First-principles data

At the r2SCAN level, the neutral v_Bi defect in NaBiS2 (sodium bismuth sulfide) (Fd-3m) (Bi-rich chemical potentials) shows a formation energy of 3.75 eV. At the r2SCAN+rVV10 level, B2 strontium oxide shows an incompressibility of 106 GPa. Experiment gives SrO (halite, Fm-3m) a bulk modulus of 91 GPa (298 K, isothermal). At the r2SCAN level, Ta4Rh13Pt3 (P4/mmm) shows a ρ of 15.13 g/cm^3, an energy relative to competing phases of 37 meV atom⁻¹, an E_coh of 6.51 eV atom⁻¹ and a DOS at EF of 0.68 per eV per atom. According to r2SCAN, Pd2Sn3 (P63/mmc) has a ΔEf of -0.40 eV atom⁻¹. According to r2SCAN, HgBeF4 (P21/c) has a ρ of 6.82 g/cm^3, an energy relative to competing phases of 16 meV atom⁻¹ and an E_coh of 3.84 eV atom⁻¹. According to r2SCAN+rVV10, Tl5Nb4Se8 (Pm) has a ρ of 8.02 g/cm^3, an E_coh of 4.34 eV atom⁻¹ and a DOS at EF of 0.196 per eV per atom. At the r2SCAN level, Pd5Al4Sn2 (P-3m1) shows a ρ of 8.06 g/cm^3, an energy relative to competing phases of 94 meV atom⁻¹, an E_coh of 4.43 eV atom⁻¹ and a DOS at EF of 0.32 per eV per atom. According to r2SCAN+rVV10, AgHgCd2InTeS4 (P1) has a net magnetic moment μ of 0.00 μB/atom.